First-principles data

| formula | space group | case | method | remark | result |
|---|---|---|---|---|---|
| Cs2CdGe4 | Imm2 | gap: own, wavelength: 1550, thickness: 500 | r²SCAN+rVV10 with independent particles and r²SCAN+rVV10's gap, where absorption reaches 1 per μm | by direct transitions alone, 0.51 eV above the indirect gap | photon energy at which the absorption coefficient reaches 1 μm⁻¹ 1.88 eV |
| TiZrPb2O6 | I4mm, No. 107 | - | DD-r²SCANH with spin-orbit coupling | - | theoretical E_gap 3.58 eV |
| Nb2CsO5F | Cc, No. 9 | - | r2SCAN meta-GGA | - | D_calc 4.69 g/cm^3; E_compound − E_competing phases 39 meV atom⁻¹; cohesion energy 6.07 eV atom⁻¹ |
| ThOsC6N6 | P312, No. 149 | - | r²SCAN+rVV10 | - | magnetic moment 0.00 Bohr magnetons per atom |
| Mo2Tl2O7 | P-1, No. 2 | - | r²SCAN+rVV10 | - | D_calc 6.60 g/cm^3; E_compound − E_competing phases -3 meV atom⁻¹; cohesion energy 5.19 eV atom⁻¹ |
| AgAcSb2 | Imm2, No. 44 | - | r²SCAN+rVV10 | - | magnetic moment 0.00 Bohr magnetons per atom |
| Hg6Sb4O5Br8 | C2/c, No. 15 | - | r2SCAN meta-GGA | - | V/N 30.6 A^3/atom |
| SnCaAsBr3 | R3m, No. 160 | - | r²SCAN+rVV10 | - | D_calc 4.08 g/cm^3; cohesion energy 3.51 eV atom⁻¹ |